## monolayer of MoS2, then modified (added Cl: 2.9 per nm²), recoil ejection of Cl from the surface, kick along the outward normal to the Cl atom, which has 2 Cl-Mo bonds to the surface and lies 4.29 Å below the highest atom, 1.40 nm² cell at 0 K, one trajectory after a recoil of 4.789 eV
r2SCAN molecular dynamics results
magnetisation integrated within the Cl's atomic spheres at t = 10.26 fs: 0.02 μB
magnetisation integrated within the Cl's atomic spheres at t = 22.49 fs: 0.05 μB
magnetisation integrated within the Cl's atomic spheres at t = 37.43 fs: 0.15 μB
magnetisation integrated within the Cl's atomic spheres at t = 55.65 fs: 0.24 μB
magnetisation integrated within the Cl's atomic spheres at t = 76.33 fs: 0.25 μB
magnetisation integrated within the Cl's atomic spheres at t = 99.82 fs: 0.31 μB